Calculated properties

| formula | case | functional | remark | solute segregation energy, referenced to a substitutional site in bulk Ru (negative values favour segregation) [eV] |
|---|---|---|---|---|
| Co at the (10-12)[1-210] symmetric tilt grain boundary of hcp Ru | substituting for Ru 1.9 Å from the boundary plane, one solute atom per 0.69 nm² | DFT-r2SCAN | this method missed its lab check | -0.21 |